Simulation summary

amorphous In-Ga-Zn oxide (In:Ga:Zn = 4:2:3), Zn atom (bonded to 5 O; 3.65 Å from the defect) at interstitial H (charge -1; as a hydroxyl; nearest metals Zn at 2.3 Å, Ga at 2.3 Å, Zn at 2.6 Å, Zn at 2.7 Å and In at 2.7 Å) / r2SCAN (remark: such values missed their lab check; a learned potential made the glass; metals trap two of the electrons, and in HSE06 such forms are almost never as stable as charge +1; the sign means little, as η is near 1) / ⁶⁷Zn C_Q: -10.0 MHz / quadrupole asymmetry parameter η: 0.92
aqueous reaction with reactants HCl and Ge(OH)4 and products H2O and GeCl(OH)3, purely implicit solvation in pure water, undissociated molecules at 1 M / DLPNO-CCSD(T)/CBS//B3LYP-D4 plus ωB97M-V/SMD solvation (remark: checked against only a few measurements) / reaction Gibbs energy Δ_rG at 25 °C: -25.0 kJ mol⁻¹
Cu2Al3 (P-3m1), Cu-Al divacancy / PBEsol (remark: not checked against measurements; its lowest form is 2 × Cu vacancy plus Cu on Al's site) / binding energy E_b for 2 × Cu vacancy and Cu on Al's site (energy released on pairing): 0.27 eV
a-TiO2 with a surface OH coverage of 4.1 per nm², reaction Mo(CO)6 → Mo(CO)5* + CO, surface cell area 1.46 nm² / r2SCAN+rVV10 (remark: this method missed its lab check on barriers; one patch of a glass that a learned potential made) / energy barrier with respect to the adsorbed state: 1.27 eV / transition-state energy relative to the separated reactants: 0.56 eV
atomic N adsorbed on Rh(111) precovered with 4.0 NH per nm², 1.01 nm² cell / optB88-vdW//rev-vdW-DF2 (remark: the same calculation in rev-vdW-DF2 missed its lab check on clean surfaces) / ΔE_form (ref. NH3(g) and H2(g)): 0.48 eV / change in adsorption energy relative to the clean surface (positive = weaker binding): 0.12 eV
4-atom Pt cluster on the TiN(111) surface terminated with a monolayer of NH substituting for the next N layer, putative global minimum, unreacted with the surface / RPBE (remark: the same calculation in r2SCAN+rVV10 missed its lab check; rests on an intact structure that is metastable against reacting with the surface; an idealized termination) / per-atom dissociation energy of the supported cluster into isolated adatoms: 1.29 eV / dissociation energy for loss of one atom as an isolated adatom: 1.20 eV / energy per metal atom referenced to the bulk phase of the metal: 2.10 eV / mean adsorption energy per atom relative to free atoms (positive = exothermic): 2.73 eV / E_frag (2 + 2 atoms, fragments adsorbed): 1.83 eV
Co (Fm-3m), migration of the carbon interstitial, ferromagnetic state, at 1 bar CH4 and 1 bar H2, dilute-solution approximation, ignoring compound formation / PBEsol + harmonic transition-state theory on rescaled RPBE geometries and vibrations (remark: the same calculation in RPBE missed its lab check on diffusivities; beyond the dilute limit, so only a formal value) / base-10 logarithm of the permeability in atoms per meter per second at 800 °C: 14.0
SiMe3(NMe2) adsorbed on hydroxylated rutile SnO2(110), with 4.7 terminal OH and 4.7 bridging OH per nm², molecular adsorption, coverage 0.78 nm⁻² / r2SCAN+rVV10 / shortest H···N hydrogen-bond distance (surface O-H donor): 1.76 Å / largest Si-N bond length change, adsorbed minus free molecule: 0.029 Å / largest C-N bond length change, adsorbed minus free molecule: 0.016 Å
alpha-quartz SiO2 (P3221), silicon-site arsenic (AsSi), charge -1, atom: O with 1 Si at 1.57 Å and 1 As at 1.94 Å, 1.9 Å from the defect / HSE06 ΔSCF on r2SCAN geometries (remark: such values missed their lab check) / O 1s core-level binding energy shift from the defect-free crystal: -3.26 eV
gas-phase reaction Hf(CH3)2Cp2 + Si(OH)(CH3)(OSiH3)2 → Hf(OSi(CH3)(OSiH3)2)(CH3)Cp2 + CH4, second reactant: a molecular model of a silanol beside a methyl; surface modeled: a low-k organosilicate / transition-state theory with Eckart tunneling on ωB97M-V//ωB97X-D3(BJ) (remark: not checked against measurements; overstated, as the saddle lies below the reactants) / common logarithm of the limiting high-pressure reaction probability per collision at 100 °C: -9.4 / common logarithm of the limiting high-pressure reaction probability per collision at 200 °C: -9.3 / common logarithm of the limiting high-pressure reaction probability per collision at 300 °C: -9.2 / common logarithm of the limiting high-pressure reaction probability per collision at 400 °C: -9.2
one N2 molecule on free-standing monolayer 1H-MoS2 with one Mo vacancy / r2SCAN+rVV10 (remark: r2SCAN+rVV10 missed its lab check on the few such cases measured; one such state, which may not be the lowest) / energy relative to the free gas (chemisorbed): 2.74 eV
interstitial H in amorphous In-Ga-Zn oxide (In:Ga:Zn = 1:1:2), charge -1, with H bonded to Zn at 1.65 Å, Ga at 1.73 Å, and 2.43 Å from the nearest O / r2SCAN (remark: a learned potential made the glass; this method's wavenumbers just missed their lab check) / maximum harmonic vibrational wavenumber of H: 1684 cm^-1 / H Bader charge: -0.44 e